Q: What does r²SCAN give for TaNbMn$_{2}$Fe$_{2}$ (space group No. 51) (2/2 SL)?
A: The mean bond length at the Ta site for 16-fold coordination is 2.817 Å.